Relaxed structures from a DFT study of these cases, among others:
- the reaction 1/2 S2(g) → S(surface) on initially bare Ir(111), after adsorbing 1.3 S per nm²
- the reaction S(g) → S(surface) on initially bare Ir(111), after adsorbing 1.3 S per nm²
- the reaction H2S(g) → S(surface) + H2(g) on initially bare Ir(111), after adsorbing 1.3 S per nm²
- the removal of one surface atom as Ir(g) on initially bare Ir(111), after adsorbing 1.3 S per nm²
- the removal of one surface atom as Ir(g) on bare Ir(111)
- the reaction 1/2 S2(g) → S(surface) on initially bare Ir(111), after adsorbing 3.9 S per nm²
- the reaction S(g) → S(surface) on initially bare Ir(111), after adsorbing 3.9 S per nm²
- the reaction H2S(g) → S(surface) + H2(g) on initially bare Ir(111), after adsorbing 3.9 S per nm²

They can include metastable forms and reference structures, such as a clean host or a free molecule. Learned potentials proposed many of the starting structures, and made any amorphous part.

The surface at one coverage (Ir60S), relaxed in r2SCAN+rVV10 with the first 24 atoms held:
61
Lattice="9.3909 0 0 -4.6954 8.1327 0 0 0 28" pbc="T T F"
Ir 3.13 0 2
Ir 7.826 0 2
Ir 0.783 1.356 2
Ir 5.478 1.356 2
Ir -1.565 2.711 2
Ir 3.13 2.711 2
Ir 0.783 4.066 2
Ir 5.478 4.066 2
Ir -1.565 5.422 2
Ir 3.13 5.422 2
Ir -3.913 6.777 2
Ir 0.783 6.777 2
Ir 1.565 0 4.213
Ir 6.261 0 4.213
Ir -0.783 1.356 4.213
Ir 3.913 1.356 4.213
Ir 1.565 2.711 4.213
Ir 6.261 2.711 4.213
Ir -0.783 4.066 4.213
Ir 3.913 4.066 4.213
Ir -3.13 5.422 4.213
Ir 1.565 5.422 4.213
Ir -0.783 6.777 4.213
Ir 3.913 6.777 4.213
Ir 0 0 6.421
Ir 4.711 0 6.398
Ir 2.349 1.353 6.422
Ir 7.044 1.359 6.422
Ir -0.003 2.712 6.422
Ir 4.695 2.711 6.418
Ir -2.356 4.08 6.398
Ir 2.34 4.053 6.397
Ir 0 5.422 6.418
Ir 4.693 5.421 6.422
Ir -2.345 6.78 6.422
Ir 2.349 6.775 6.422
Ir 3.127 0.001 8.625
Ir 7.83 0 8.635
Ir 0.781 1.352 8.635
Ir 5.479 1.353 8.623
Ir -1.563 2.709 8.625
Ir 3.128 2.712 8.624
Ir 0.785 4.065 8.624
Ir 5.48 4.069 8.623
Ir -1.568 5.422 8.623
Ir 3.132 5.424 8.626
Ir -3.915 6.781 8.635
Ir 0.784 6.78 8.623
Ir 6.21 0.001 10.792
Ir 3.913 1.361 10.79
Ir 6.256 2.709 10.791
Ir 1.591 2.756 10.793
Ir -0.778 4.07 10.791
Ir 3.918 4.064 10.791
Ir -3.104 5.378 10.793
Ir 1.56 5.425 10.791
Ir -0.782 6.772 10.791
Ir 1.602 0 10.865
Ir -0.801 1.387 10.864
Ir 3.895 6.747 10.864
S 0.001 0.001 12.507

The surface at one coverage (Ir60S3), relaxed in r2SCAN+rVV10 with the first 24 atoms held:
63
Lattice="9.3909 0 0 -4.6954 8.1327 0 0 0 28" pbc="T T F"
Ir 3.13 0 2
Ir 7.826 0 2
Ir 0.783 1.356 2
Ir 5.478 1.356 2
Ir -1.565 2.711 2
Ir 3.13 2.711 2
Ir 0.783 4.066 2
Ir 5.478 4.066 2
Ir -1.565 5.422 2
Ir 3.13 5.422 2
Ir -3.913 6.777 2
Ir 0.783 6.777 2
Ir 1.565 0 4.213
Ir 6.261 0 4.213
Ir -0.783 1.356 4.213
Ir 3.913 1.356 4.213
Ir 1.565 2.711 4.213
Ir 6.261 2.711 4.213
Ir -0.783 4.066 4.213
Ir 3.913 4.066 4.213
Ir -3.13 5.422 4.213
Ir 1.565 5.422 4.213
Ir -0.783 6.777 4.213
Ir 3.913 6.777 4.213
Ir 0 0 6.43
Ir 4.698 0.001 6.425
Ir 2.347 1.358 6.425
Ir 7.041 1.353 6.425
Ir -0.015 2.711 6.386
Ir 4.695 2.711 6.369
Ir 2.347 4.063 6.425
Ir 7.04 4.069 6.425
Ir 0 5.422 6.43
Ir 4.699 5.421 6.425
Ir -2.341 6.79 6.387
Ir 2.355 6.764 6.386
Ir 7.827 0.001 8.632
Ir 0.784 1.355 8.632
Ir 5.479 1.355 8.616
Ir -1.56 2.712 8.624
Ir 3.129 2.712 8.616
Ir 0.783 4.068 8.632
Ir 5.478 4.067 8.616
Ir -1.564 5.421 8.631
Ir 3.128 5.427 8.624
Ir -3.914 6.778 8.631
Ir 0.781 6.778 8.632
Ir -1.568 8.128 8.624
Ir -0.779 1.368 10.836
Ir 3.934 1.393 10.783
Ir 6.22 2.712 10.782
Ir 3.934 4.031 10.782
Ir -0.78 4.056 10.836
Ir 1.574 5.431 10.836
Ir -0.794 6.781 10.835
Ir 3.902 6.775 10.836
Ir -3.121 8.125 10.835
Ir 6.241 0.036 10.85
Ir 1.606 2.712 10.85
Ir 6.241 5.388 10.85
S 0.022 2.712 12.521
S -2.358 6.76 12.521
S 2.338 6.797 12.521

The surface at one coverage (Ir60S4), relaxed in r2SCAN+rVV10 with the first 24 atoms held:
64
Lattice="9.3909 0 0 -4.6954 8.1327 0 0 0 28" pbc="T T F"
Ir 3.13 0 2
Ir 7.826 0 2
Ir 0.783 1.356 2
Ir 5.478 1.356 2
Ir -1.565 2.711 2
Ir 3.13 2.711 2
Ir 0.783 4.066 2
Ir 5.478 4.066 2
Ir -1.565 5.422 2
Ir 3.13 5.422 2
Ir -3.913 6.777 2
Ir 0.783 6.777 2
Ir 1.565 0 4.213
Ir 6.261 0 4.213
Ir -0.783 1.356 4.213
Ir 3.913 1.356 4.213
Ir 1.565 2.711 4.213
Ir 6.261 2.711 4.213
Ir -0.783 4.066 4.213
Ir 3.913 4.066 4.213
Ir -3.13 5.422 4.213
Ir 1.565 5.422 4.213
Ir -0.783 6.777 4.213
Ir 3.913 6.777 4.213
Ir 0 0 6.427
Ir 4.695 0 6.427
Ir 2.348 1.355 6.427
Ir 7.043 1.355 6.427
Ir 0 2.711 6.373
Ir 4.695 2.711 6.373
Ir -2.348 4.066 6.427
Ir 2.347 4.066 6.427
Ir 0 5.422 6.427
Ir 4.696 5.422 6.427
Ir -2.348 6.777 6.373
Ir 2.347 6.777 6.373
Ir 3.131 0.001 8.626
Ir 7.826 0.001 8.626
Ir 0.784 1.356 8.626
Ir 5.479 1.356 8.626
Ir -1.566 2.712 8.626
Ir 3.13 2.712 8.626
Ir 0.783 4.067 8.626
Ir 5.478 4.067 8.626
Ir -1.564 5.422 8.626
Ir 3.131 5.422 8.626
Ir -3.913 6.778 8.626
Ir 0.782 6.778 8.626
Ir -0.778 1.363 10.83
Ir 3.917 1.363 10.83
Ir 1.559 2.712 10.83
Ir 6.254 2.712 10.83
Ir -0.779 4.061 10.83
Ir 3.917 4.061 10.83
Ir -3.126 5.429 10.83
Ir 1.569 5.429 10.83
Ir -0.789 6.778 10.83
Ir 3.906 6.778 10.83
Ir -3.126 8.128 10.83
Ir 1.569 8.128 10.83
S 0.001 2.712 12.526
S 4.696 2.712 12.526
S -2.347 6.779 12.526
S 2.349 6.779 12.526

The surface at one coverage (Ir60S6), relaxed in r2SCAN+rVV10 with the first 24 atoms held:
66
Lattice="9.3909 0 0 -4.6954 8.1327 0 0 0 28" pbc="T T F"
Ir 3.13 0 2
Ir 7.826 0 2
Ir 0.783 1.356 2
Ir 5.478 1.356 2
Ir -1.565 2.711 2
Ir 3.13 2.711 2
Ir 0.783 4.066 2
Ir 5.478 4.066 2
Ir -1.565 5.422 2
Ir 3.13 5.422 2
Ir -3.913 6.777 2
Ir 0.783 6.777 2
Ir 1.565 0 4.213
Ir 6.261 0 4.213
Ir -0.783 1.356 4.213
Ir 3.913 1.356 4.213
Ir 1.565 2.711 4.213
Ir 6.261 2.711 4.213
Ir -0.783 4.066 4.213
Ir 3.913 4.066 4.213
Ir -3.13 5.422 4.213
Ir 1.565 5.422 4.213
Ir -0.783 6.777 4.213
Ir 3.913 6.777 4.213
Ir 7.046 1.342 6.392
Ir 2.341 1.362 6.399
Ir -0.006 2.701 6.438
Ir 4.695 2.71 6.425
Ir -2.338 4.064 6.399
Ir 2.335 4.062 6.392
Ir 0.003 5.409 6.392
Ir 4.688 5.429 6.399
Ir -2.348 6.777 6.425
Ir 2.342 6.768 6.438
Ir 0.009 8.13 6.399
Ir 4.683 8.129 6.392
Ir 5.484 1.358 8.617
Ir 3.13 2.718 8.618
Ir 0.78 4.061 8.592
Ir 5.476 4.062 8.598
Ir -1.559 5.425 8.617
Ir -3.913 6.784 8.618
Ir -1.568 8.128 8.598
Ir 3.127 8.128 8.592
Ir 0.768 1.345 8.661
Ir 7.823 2.693 8.661
Ir 3.116 5.411 8.661
Ir 0.78 6.76 8.661
Ir 3.926 1.379 10.743
Ir -3.117 5.445 10.743
Ir 6.288 0.012 10.799
Ir 1.562 2.741 10.799
Ir -0.755 4.079 10.799
Ir 3.91 6.808 10.799
Ir 1.611 0.017 10.953
Ir -0.737 1.435 11.05
Ir 6.252 2.759 10.953
Ir 3.959 4.083 10.953
Ir 1.611 5.501 11.05
Ir -0.791 6.826 10.953
S 3.258 0.221 12.566
S 6.89 1.295 12.57
S 2.372 3.904 12.57
S 5.606 4.288 12.566
S -0.153 5.361 12.57
S 4.72 7.97 12.57

The surface at one coverage (Ir60S9), relaxed in r2SCAN+rVV10 with the first 24 atoms held:
69
Lattice="9.3909 0 0 -4.6954 8.1327 0 0 0 28" pbc="T T F"
Ir 3.13 0 2
Ir 7.826 0 2
Ir 0.783 1.356 2
Ir 5.478 1.356 2
Ir -1.565 2.711 2
Ir 3.13 2.711 2
Ir 0.783 4.066 2
Ir 5.478 4.066 2
Ir -1.565 5.422 2
Ir 3.13 5.422 2
Ir -3.913 6.777 2
Ir 0.783 6.777 2
Ir 1.565 0 4.213
Ir 6.261 0 4.213
Ir -0.783 1.356 4.213
Ir 3.913 1.356 4.213
Ir 1.565 2.711 4.213
Ir 6.261 2.711 4.213
Ir -0.783 4.066 4.213
Ir 3.913 4.066 4.213
Ir -3.13 5.422 4.213
Ir 1.565 5.422 4.213
Ir -0.783 6.777 4.213
Ir 3.913 6.777 4.213
Ir 9.379 0.001 6.399
Ir 7.037 1.336 6.385
Ir 2.345 1.37 6.393
Ir -0.003 2.698 6.405
Ir 4.703 2.717 6.412
Ir -2.338 4.072 6.409
Ir 2.344 4.064 6.406
Ir 0.003 5.42 6.419
Ir 4.696 5.423 6.418
Ir -2.356 6.776 6.404
Ir 2.328 6.76 6.428
Ir -0.004 8.129 6.396
Ir 3.113 0.005 8.628
Ir 0.803 1.321 8.587
Ir 5.462 1.342 8.587
Ir 3.141 2.72 8.618
Ir 7.807 2.686 8.584
Ir 0.747 3.998 8.596
Ir 5.477 4.064 8.649
Ir -1.584 5.407 8.628
Ir 3.119 5.422 8.646
Ir -3.904 6.767 8.637
Ir 3.126 8.106 8.597
Ir 0.787 6.753 8.684
S 7.479 2.234 10.727
Ir 1.613 0 10.835
Ir 3.892 1.353 10.774
S 0.669 3.775 10.83
Ir 3.93 4.053 10.84
Ir 4.016 6.842 10.803
Ir -0.759 6.864 10.799
Ir 6.354 0.225 10.883
Ir -3.082 5.405 10.876
Ir 1.653 5.772 11.178
Ir 2.059 2.599 12.21
Ir -1.215 3.911 12.225
Ir -0.501 1.207 12.334
Ir 5.72 2.589 12.314
S -4.19 7.402 12.724
S 2.937 4.661 12.797
S -0.129 5.954 12.757
S 3.843 1.478 13.12
S 6.216 4.637 13.129
S 6.796 0.684 13.157
S 0.305 2.732 13.747

The surface at one coverage (Ir60S12), relaxed in r2SCAN+rVV10 with the first 24 atoms held:
72
Lattice="9.3909 0 0 -4.6954 8.1327 0 0 0 28" pbc="T T F"
Ir 3.13 0 2
Ir 7.826 0 2
Ir 0.783 1.356 2
Ir 5.478 1.356 2
Ir -1.565 2.711 2
Ir 3.13 2.711 2
Ir 0.783 4.066 2
Ir 5.478 4.066 2
Ir -1.565 5.422 2
Ir 3.13 5.422 2
Ir -3.913 6.777 2
Ir 0.783 6.777 2
Ir 1.565 0 4.213
Ir 6.261 0 4.213
Ir -0.783 1.356 4.213
Ir 3.913 1.356 4.213
Ir 1.565 2.711 4.213
Ir 6.261 2.711 4.213
Ir -0.783 4.066 4.213
Ir 3.913 4.066 4.213
Ir -3.13 5.422 4.213
Ir 1.565 5.422 4.213
Ir -0.783 6.777 4.213
Ir 3.913 6.777 4.213
Ir 7.039 1.349 6.432
Ir 2.364 1.35 6.392
Ir -0.007 2.711 6.414
Ir 4.696 2.71 6.405
Ir -2.345 4.063 6.391
Ir 2.356 4.073 6.405
Ir 0.013 5.431 6.413
Ir 4.7 5.425 6.387
Ir -2.335 6.772 6.399
Ir 2.345 6.79 6.43
Ir 0.011 8.126 6.406
Ir 4.697 8.118 6.405
Ir 3.162 0.007 8.58
Ir 7.889 0.016 8.642
Ir 0.799 1.325 8.561
Ir -1.56 2.727 8.648
Ir 3.129 2.729 8.602
Ir 5.487 4.048 8.559
Ir 0.793 4.06 8.643
Ir -1.528 5.409 8.597
Ir 3.146 5.415 8.588
Ir 5.501 6.726 8.606
Ir 5.473 1.337 8.706
Ir 0.775 6.791 8.689
S 1.312 1.451 10.714
Ir 6.142 2.825 10.708
Ir -0.832 4.096 10.819
S -3.396 6.48 10.848
Ir -1.071 6.788 10.828
S 3.083 5.434 10.854
S 3.312 8.12 10.934
Ir 3.603 1.408 10.966
Ir 1.801 3.54 11.05
Ir 5.816 0.093 11.229
Ir 4.919 4.794 12.007
Ir 0.938 5.726 12.028
Ir 0.632 0.049 12.321
Ir 7.917 1.737 12.447
S 7.075 3.863 12.594
S 3.542 3.03 12.717
S -1.716 8.011 12.733
S 6.393 0.332 13.524
S 4.571 6.413 13.739
Ir 1.561 3.75 13.797
S 0.299 1.847 13.897
S 0.078 5.52 14.107
Ir 2.319 6.346 14.175
S 2.628 4.568 15.6
